Relaxed structures from a DFT study of interstitial Zn at the Ga core of the Frank partial of vacancy type in GaAs (F-43m)

They can include metastable forms and reference structures, such as a clean host or a free molecule. Learned potentials proposed many of the starting structures, and made any amorphous part.

The defect in the dipole's cell (As308Ga308Zn, charge -1, net moment 1 μB), relaxed in r2SCAN:
617
Lattice="21.3215 -21.2769 -1.8854 20.0624 21.2769 1.9412 0 0 16.0337" pbc="T T T"
As 23.973 -11.865 0.048
Ga 26.293 -11.023 0.027
As 26.3 -8.564 0.033
Ga 28.546 -7.571 0.011
As 33.086 -7.497 0.038
Ga 7.86 -6.632 0.039
Ga 35.273 -6.274 0.05
As 28.491 -5.155 0.037
Ga 24.013 -4.514 0.05
As 7.91 -4.163 0.028
As 35.279 -3.741 0.043
Ga 10.273 -3.611 -0.035
Ga 3.35 -2.953 0.026
Ga 37.634 -2.849 0.05
As 3.496 -0.468 0.039
As 37.71 -0.351 0.044
As 19.108 -18.337 0.086
Ga 21.493 -17.573 0.089
As 21.586 -15.11 0.069
Ga 23.943 -14.328 0.057
Ga 16.953 -14.084 0.073
As 17.005 -11.621 0.067
Ga 19.351 -10.937 0.062
Ga 12.426 -10.393 0.074
As 19.382 -8.489 0.06
As 12.441 -7.939 0.086
Ga 21.705 -7.741 0.052
Ga 14.809 -7.384 0.056
As 21.712 -5.298 0.053
As 14.84 -4.954 0.057
Ga 17.186 -4.326 0.064
Ga 30.592 -3.937 0.098
As 24.142 -2.085 0.057
As 17.229 -1.909 0.084
Ga 26.461 -1.253 0.063
Ga 19.54 -1.172 0.064
Ga 12.698 -0.592 0.089
Ga 14.959 2.111 0.212
As 12.602 1.738 0.865
Ga 9.476 7.567 1.783
As 7.36 6.187 1.935
As 14.101 7.64 1.922
As 9.535 10.022 1.871
As 16.311 11.02 1.947
Ga 11.699 11.303 1.916
Ga 27.46 -14.284 2.032
As 27.475 -11.784 2.037
Ga 29.689 -10.622 2.009
As 29.762 -8.164 2.028
Ga 25.148 -7.757 2.04
As 4.501 -3.831 2.028
Ga 6.889 -3.16 2.03
Ga 34.061 -2.955 2.049
Ga 22.971 -1.252 2.035
As 7.17 -0.647 2.019
As 34.079 -0.302 2.042
Ga 4.811 0.323 2.017
Ga 38.954 0.458 2.045
As 22.993 1.178 2.041
Ga 25.314 1.938 2.045
As 4.968 2.824 2.007
As 32.179 3.533 2.034
Ga 7.375 3.612 2.014
Ga 34.56 4.059 2.023
As 25.307 4.351 2.019
As 18.541 4.522 2.04
Ga 27.652 4.922 2.009
Ga 20.83 5.302 2.022
As 34.661 6.542 2.009
As 27.724 7.36 1.998
As 20.847 7.742 1.989
Ga 30.097 7.883 2.005
Ga 23.162 8.479 1.991
Ga 16.342 8.577 1.96
As 30.119 10.338 1.996
As 23.187 10.924 1.977
Ga 25.525 11.607 1.984
Ga 18.614 11.864 1.961
As 25.559 14.055 1.973
As 18.637 14.321 1.951
Ga 20.975 15.105 1.962
As 21.043 17.566 1.954
As 22.68 -18.403 2.098
Ga 17.941 -17.485 2.09
As 25.119 -15.142 2.064
As 18.065 -15.005 2.077
Ga 20.425 -14.271 2.074
As 20.48 -11.809 2.065
As 13.543 -11.325 2.067
Ga 22.815 -11.038 2.054
Ga 15.896 -10.708 2.07
As 22.839 -8.583 2.053
As 15.918 -8.259 2.071
As 8.952 -7.557 2.051
Ga 18.266 -7.618 2.064
Ga 11.302 -6.956 2.06
Ga 31.917 -6.834 2.052
As 25.139 -5.313 2.051
As 18.287 -5.183 2.068
As 11.317 -4.473 2.066
Ga 20.601 -4.449 2.056
Ga 27.392 -4.365 2.069
As 31.93 -4.342 2.075
Ga 13.726 -4.111 2.063
As 20.664 -2.014 2.051
As 27.642 -1.954 2.135
As 13.695 -1.717 2.07
Ga 16.072 -1.077 2.076
Ga 31.921 1.058 2.072
As 16.258 1.313 2.089
Ga 18.526 2.092 2.058
Ga 14 5.249 2.124
As 11.573 4.741 2.531
As 12.745 1.499 3.381
As 10.851 6.877 3.659
Ga 29.518 -1.698 3.907
Ga 12.906 8.259 3.905
As 12.903 10.686 3.927
As 15.153 14.242 3.941
As 17.503 17.599 3.943
As 19.971 20.879 3.944
Ga 26.277 -11.031 4.043
As 26.285 -8.575 4.045
As 12.442 -7.929 4.041
Ga 28.522 -7.581 4.028
As 33.099 -7.509 4.05
As 28.524 -5.193 4.041
Ga 30.569 -3.849 4.038
As 35.293 -3.743 4.05
Ga 3.35 -2.956 4.025
Ga 19.543 -1.165 4.048
As 3.501 -0.472 3.996
Ga 1.163 0.401 3.991
As 30.54 0.496 4.021
Ga 35.375 0.513 4.031
Ga 21.865 2.016 4.045
Ga 15.044 2.105 4.024
As 8.553 2.617 4.042
As 35.626 3.053 4.027
Ga 3.748 3.657 3.992
As 28.733 4.103 4.033
As 21.918 4.452 4.032
Ga 31.116 4.507 4.038
Ga 24.227 5.19 4.035
Ga 17.436 5.343 4.043
As 31.203 6.961 4.015
Ga 33.571 7.491 4.016
As 24.272 7.622 3.996
As 17.443 7.776 3.984
Ga 26.611 8.276 3.981
Ga 19.738 8.585 3.994
As 26.639 10.712 3.982
As 19.75 11.034 3.972
Ga 29.01 11.261 3.997
Ga 15.135 11.762 3.951
Ga 22.075 11.797 3.979
As 22.118 14.255 3.969
Ga 24.47 14.972 3.979
Ga 17.467 15.128 3.953
Ga 19.869 18.401 3.953
As 19.11 -18.339 4.099
Ga 21.494 -17.578 4.104
As 21.583 -15.114 4.081
Ga 23.938 -14.335 4.072
Ga 16.945 -14.097 4.078
As 23.963 -11.872 4.06
As 17 -11.634 4.071
Ga 19.345 -10.946 4.069
Ga 12.431 -10.383 4.056
As 19.374 -8.499 4.067
Ga 21.696 -7.754 4.058
Ga 14.807 -7.364 4.081
Ga 7.852 -6.628 4.055
Ga 35.283 -6.275 4.057
As 21.693 -5.315 4.06
As 14.83 -4.928 4.09
Ga 23.987 -4.534 4.051
Ga 17.182 -4.323 4.072
As 7.894 -4.156 4.059
Ga 37.644 -2.85 4.061
As 24.004 -2.107 4.064
As 17.231 -1.905 4.06
Ga 26.284 -1.323 4.067
Ga 12.7 -0.784 4.13
As 37.723 -0.353 4.05
Ga 8.243 0.117 4.144
As 26.377 1.088 4.05
As 19.561 1.265 4.087
As 15.176 4.497 4.085
Ga 10.262 -3.635 4.173
Ga 11.029 3.091 4.246
As 10.345 -1.217 4.813
Ga 28.595 1.798 4.769
Ga 9.56 7.327 5.783
As 9.598 9.871 5.829
As 7.348 6.149 5.898
As 14.002 7.508 5.938
Ga 11.699 11.28 5.929
Ga 27.494 -14.306 6.045
As 27.49 -11.801 6.034
Ga 29.72 -10.669 5.958
As 29.778 -8.196 6.004
Ga 25.149 -7.749 6.047
Ga 31.906 -6.808 6.031
As 25.149 -5.302 6.044
Ga 27.406 -4.348 6.015
As 31.911 -4.3 6.025
As 4.465 -3.846 6.038
As 27.744 -1.941 5.974
As 34.138 -0.334 6.039
Ga 4.662 0.343 6.027
Ga 31.955 0.896 5.996
As 22.939 1.169 6.049
Ga 25.228 1.905 6.027
As 4.95 2.825 5.996
As 32.164 3.438 6.011
Ga 7.374 3.604 6.014
Ga 34.534 4.037 6.026
As 25.34 4.338 6.022
Ga 27.67 5.055 6.013
Ga 20.814 5.291 6.037
As 34.652 6.524 6.021
As 27.709 7.456 6.005
As 20.86 7.734 5.995
Ga 30.1 7.9 6.012
Ga 16.254 8.508 5.979
Ga 23.171 8.48 5.999
As 30.126 10.351 6.004
As 23.188 10.923 5.986
As 16.287 10.973 5.96
Ga 25.531 11.587 5.992
Ga 18.594 11.841 5.972
As 25.558 14.041 5.986
As 18.628 14.305 5.961
Ga 20.968 15.097 5.969
As 21.041 17.56 5.959
As 22.692 -18.402 6.111
Ga 17.935 -17.484 6.098
As 25.137 -15.144 6.072
As 18.061 -15.003 6.086
Ga 20.42 -14.27 6.082
As 20.478 -11.808 6.074
As 13.533 -11.306 6.073
Ga 22.812 -11.035 6.064
Ga 15.894 -10.723 6.075
As 22.84 -8.579 6.061
As 15.918 -8.28 6.073
As 8.966 -7.563 6.057
Ga 18.262 -7.625 6.072
Ga 11.352 -7.084 6.073
As 18.277 -5.193 6.074
As 11.403 -4.657 6.08
Ga 20.589 -4.458 6.063
Ga 13.738 -4.006 6.097
Ga 6.831 -3.16 6.061
Ga 34.076 -2.96 6.052
As 20.611 -2.024 6.071
As 13.845 -1.563 6.137
Ga 22.912 -1.261 6.062
Ga 16.195 -1.035 6.082
As 6.92 -0.631 6.081
Ga 38.965 0.456 6.057
As 16.058 1.367 6.131
Ga 18.391 2.107 6.076
As 18.512 4.533 6.066
Ga 13.904 5.062 6.072
As 12.108 3.424 6.381
Ga 28.593 1.825 7.244
As 10.377 -1.181 7.339
As 10.705 6.856 7.84
Ga 26.396 -1.253 7.94
Ga 12.839 8.181 7.936
As 12.886 10.638 7.937
Ga 26.29 -11.029 8.042
As 26.295 -8.573 8.046
Ga 28.545 -7.597 8.02
As 33.079 -7.479 8.046
As 28.492 -5.187 8.025
Ga 24.003 -4.521 8.041
As 7.909 -4.163 8.045
Ga 30.575 -3.939 8.018
Ga 10.273 -3.61 7.982
Ga 3.35 -2.953 8.044
As 24.097 -2.091 8.025
Ga 8.33 0.213 7.96
Ga 1.161 0.402 8.033
As 30.588 0.597 8.011
As 26.394 1.135 8.02
As 8.583 2.824 8.042
As 35.618 3.054 8.033
Ga 3.768 3.657 8.002
As 28.738 4.12 8
As 21.924 4.452 8.038
Ga 31.126 4.493 8.004
Ga 24.231 5.187 8.011
As 31.207 6.953 8.009
Ga 33.568 7.505 8.018
As 24.27 7.62 8.009
As 17.452 7.775 7.979
Ga 26.609 8.271 8.026
Ga 19.746 8.581 7.989
As 26.636 10.707 8.007
As 19.751 11.029 7.978
Ga 29.004 11.26 8.005
Ga 15.115 11.748 7.956
Ga 22.074 11.792 7.987
As 15.148 14.236 7.952
As 22.109 14.247 7.977
Ga 24.457 14.961 7.984
Ga 17.465 15.126 7.962
As 17.507 17.599 7.955
Ga 19.878 18.404 7.963
As 19.999 20.882 7.953
As 19.107 -18.338 8.103
Ga 21.492 -17.574 8.106
As 21.585 -15.111 8.085
Ga 23.941 -14.33 8.073
Ga 16.953 -14.085 8.09
As 23.971 -11.868 8.063
As 17.004 -11.622 8.083
Ga 19.349 -10.939 8.078
Ga 12.425 -10.394 8.089
As 19.379 -8.491 8.075
As 12.44 -7.94 8.102
Ga 21.701 -7.745 8.064
Ga 14.808 -7.385 8.072
Ga 7.86 -6.633 8.057
Ga 35.274 -6.271 8.066
As 21.704 -5.302 8.063
As 14.838 -4.955 8.074
Ga 17.184 -4.327 8.081
As 35.284 -3.74 8.065
Ga 37.639 -2.85 8.07
As 17.221 -1.91 8.105
Ga 19.528 -1.171 8.086
Ga 12.699 -0.592 8.109
As 3.496 -0.468 8.056
As 37.715 -0.352 8.061
Ga 35.364 0.517 8.055
As 19.566 1.26 8.051
Ga 21.867 2.017 8.052
As 15.118 4.51 8.115
Ga 17.393 5.344 8.077
Ga 14.96 2.109 8.232
Ga 10.732 4.353 8.156
Ga 29.896 -1.661 8.274
As 12.602 1.738 8.886
Ga 9.476 7.566 9.802
As 14.103 7.636 9.937
As 9.536 10.021 9.893
Ga 11.695 11.315 9.926
Ga 27.459 -14.284 10.049
Ga 29.685 -10.621 10.029
As 29.759 -8.163 10.045
Ga 27.365 -4.412 10.035
As 4.502 -3.832 10.046
Ga 6.889 -3.16 10.047
As 27.49 -1.992 10.016
Ga 22.982 -1.252 10.038
As 7.17 -0.647 10.037
Ga 4.811 0.323 10.035
Ga 31.925 1.056 10.031
Ga 25.309 1.938 10.042
As 4.968 2.823 10.024
As 32.175 3.535 10.034
Ga 7.375 3.612 10.031
Ga 34.557 4.059 10.037
As 25.307 4.35 10.032
Ga 27.652 4.92 10.029
Ga 20.832 5.3 10.042
As 7.359 6.186 9.953
As 34.66 6.542 10.025
As 27.724 7.359 10.015
As 20.848 7.741 10.007
Ga 30.097 7.882 10.012
Ga 23.163 8.477 10.011
Ga 16.343 8.577 9.977
As 30.118 10.336 10.008
As 23.187 10.923 9.996
As 16.312 11.019 9.965
Ga 25.526 11.606 10.001
Ga 18.615 11.864 9.978
As 25.559 14.055 9.991
As 18.638 14.321 9.97
Ga 20.976 15.105 9.98
As 21.043 17.566 9.973
As 22.679 -18.403 10.115
Ga 17.94 -17.484 10.106
As 25.118 -15.143 10.081
As 18.065 -15.003 10.093
Ga 20.425 -14.272 10.091
As 20.478 -11.81 10.081
As 27.472 -11.784 10.054
As 13.546 -11.32 10.083
Ga 22.813 -11.043 10.07
Ga 15.899 -10.704 10.086
As 22.833 -8.589 10.067
As 15.92 -8.256 10.087
Ga 25.141 -7.771 10.054
As 8.953 -7.559 10.068
Ga 18.268 -7.616 10.08
Ga 11.303 -6.956 10.077
Ga 31.905 -6.826 10.064
As 25.115 -5.33 10.052
As 18.29 -5.181 10.084
As 11.317 -4.473 10.083
Ga 20.604 -4.449 10.071
As 31.899 -4.326 10.054
Ga 13.727 -4.111 10.081
Ga 34.046 -2.948 10.059
As 20.673 -2.014 10.064
As 13.698 -1.717 10.091
Ga 16.075 -1.078 10.101
As 34.08 -0.303 10.053
Ga 38.952 0.458 10.065
As 22.991 1.178 10.054
As 16.259 1.312 10.109
Ga 18.527 2.091 10.078
As 18.542 4.521 10.059
Ga 14 5.246 10.141
As 11.573 4.739 10.548
Zn 29.842 -1.648 10.795
As 12.746 1.498 11.401
As 10.852 6.875 11.677
Ga 12.906 8.26 11.916
As 12.902 10.688 11.933
Ga 28.528 -7.547 12.041
As 28.502 -5.143 12.047
Ga 30.566 -3.833 12.049
Ga 3.35 -2.956 12.042
As 3.5 -0.472 12.014
Ga 1.161 0.401 12.009
As 30.564 0.534 12.04
Ga 15.045 2.105 12.044
As 35.623 3.058 12.044
Ga 3.747 3.657 12.009
Ga 31.122 4.526 12.04
As 31.205 6.975 12.025
Ga 33.575 7.498 12.03
As 24.275 7.616 12.014
As 17.443 7.776 12.002
Ga 26.613 8.275 11.998
Ga 19.739 8.584 12.012
As 26.639 10.711 11.999
As 19.75 11.033 11.99
Ga 29.011 11.259 12.012
Ga 15.133 11.764 11.966
Ga 22.076 11.796 11.997
As 15.151 14.243 11.958
As 22.119 14.254 11.987
Ga 24.471 14.971 11.996
Ga 17.465 15.129 11.97
As 17.501 17.599 11.964
Ga 19.868 18.401 11.972
As 19.97 20.879 11.962
As 19.109 -18.338 12.115
Ga 21.494 -17.577 12.12
As 21.584 -15.113 12.098
Ga 23.939 -14.332 12.089
Ga 16.958 -14.082 12.095
As 23.966 -11.868 12.077
As 17.007 -11.622 12.088
Ga 26.281 -11.023 12.06
Ga 19.352 -10.938 12.086
Ga 12.434 -10.38 12.073
As 26.292 -8.562 12.061
As 19.38 -8.492 12.084
As 12.445 -7.926 12.058
Ga 21.702 -7.749 12.074
As 33.095 -7.519 12.054
Ga 14.81 -7.362 12.098
Ga 7.853 -6.63 12.072
Ga 35.273 -6.276 12.071
As 21.702 -5.307 12.076
As 14.835 -4.926 12.107
Ga 23.999 -4.529 12.064
Ga 17.188 -4.321 12.091
As 7.894 -4.157 12.076
As 35.275 -3.741 12.064
Ga 37.631 -2.85 12.077
As 24.041 -2.1 12.062
As 17.248 -1.904 12.081
Ga 26.316 -1.274 12.063
Ga 19.567 -1.168 12.072
Ga 12.7 -0.786 12.148
As 37.713 -0.351 12.067
Ga 35.362 0.516 12.056
As 26.387 1.118 12.056
As 19.568 1.263 12.107
Ga 21.873 2.01 12.065
As 8.553 2.617 12.059
As 28.742 4.106 12.053
As 21.922 4.448 12.051
As 15.176 4.496 12.103
Ga 24.232 5.181 12.055
Ga 17.437 5.343 12.06
Ga 10.262 -3.636 12.189
Ga 8.243 0.117 12.161
Ga 11.029 3.09 12.264
As 10.345 -1.218 12.829
Ga 28.602 1.802 12.799
Ga 30.096 -1.666 13.269
Ga 9.559 7.329 13.801
As 9.595 9.873 13.848
As 7.347 6.15 13.915
Ga 11.7 11.276 13.937
Ga 29.712 -10.662 13.974
As 29.766 -8.19 14.022
As 27.583 -1.975 14.028
Ga 4.663 0.344 14.044
Ga 31.986 1.019 14.047
As 4.95 2.825 14.013
As 32.188 3.524 14.029
Ga 7.375 3.605 14.031
Ga 34.56 4.069 14.043
As 25.349 4.331 14.044
Ga 27.677 5.057 14.033
As 34.666 6.548 14.038
As 14 7.512 13.952
As 27.711 7.458 14.023
As 20.861 7.732 14.012
Ga 30.102 7.901 14.03
Ga 16.253 8.51 13.995
Ga 23.173 8.477 14.016
As 30.128 10.352 14.021
As 23.189 10.92 14.002
As 16.286 10.974 13.976
Ga 25.531 11.586 14.009
Ga 18.592 11.842 13.989
As 25.558 14.041 14.003
As 18.627 14.306 13.978
Ga 20.967 15.097 13.986
As 21.041 17.561 13.976
As 22.692 -18.402 14.128
Ga 17.935 -17.483 14.115
As 25.137 -15.143 14.089
As 18.062 -15.001 14.103
Ga 20.421 -14.27 14.1
Ga 27.493 -14.305 14.062
As 20.477 -11.808 14.091
As 27.487 -11.8 14.052
As 13.536 -11.299 14.091
Ga 22.811 -11.038 14.082
Ga 15.898 -10.717 14.093
As 22.836 -8.584 14.079
As 15.922 -8.274 14.09
Ga 25.143 -7.761 14.067
As 8.967 -7.563 14.074
Ga 18.268 -7.62 14.09
Ga 11.353 -7.084 14.09
Ga 31.911 -6.854 14.051
As 25.127 -5.319 14.071
As 18.287 -5.188 14.092
As 11.404 -4.657 14.097
Ga 20.602 -4.454 14.084
Ga 27.375 -4.384 14.055
As 31.894 -4.379 14.065
Ga 13.74 -4.006 14.114
As 4.465 -3.846 14.055
Ga 6.831 -3.161 14.077
Ga 34.039 -2.984 14.068
As 20.655 -2.022 14.094
Ga 22.973 -1.267 14.096
Ga 16.2 -1.035 14.098
As 6.92 -0.631 14.097
As 34.117 -0.33 14.058
Ga 38.96 0.456 14.073
As 22.951 1.164 14.07
As 16.061 1.366 14.148
Ga 25.239 1.895 14.059
Ga 18.395 2.106 14.094
As 18.514 4.533 14.083
Ga 13.903 5.066 14.088
Ga 20.816 5.289 14.055
As 13.849 -1.563 14.153
As 12.108 3.428 14.399
Ga 28.605 1.819 15.279
As 10.377 -1.181 15.355
Ga 30.236 -1.635 15.662
As 10.706 6.857 15.856
Ga 8.33 0.213 15.976
Ga 1.161 0.402 16.048
Ga 3.768 3.658 16.018
As 28.748 4.122 16.018
Ga 31.134 4.512 16.038
Ga 24.234 5.183 16.03
As 31.21 6.967 16.035
Ga 33.573 7.513 16.038
As 24.272 7.617 16.026
As 17.451 7.776 15.995
Ga 12.839 8.184 15.952
Ga 26.61 8.272 16.044
Ga 19.745 8.581 16.005
As 12.884 10.64 15.952
As 26.636 10.708 16.024
As 19.75 11.03 15.994
Ga 29.005 11.259 16.023
Ga 15.112 11.749 15.971
Ga 22.074 11.792 16.003
As 15.144 14.237 15.966
As 22.109 14.247 15.993
Ga 24.457 14.961 16
Ga 17.461 15.127 15.978
As 17.502 17.6 15.969
Ga 19.874 18.404 15.978
As 19.995 20.883 15.97
Ga 35.356 0.517 16.067
As 30.63 0.653 16.08
As 26.406 1.136 16.06
As 19.57 1.259 16.067
Ga 21.872 2.014 16.072
As 8.584 2.825 16.059
As 35.618 3.058 16.05
As 21.927 4.449 16.054
As 15.117 4.513 16.131
Ga 17.393 5.345 16.092
Ga 10.732 4.354 16.173
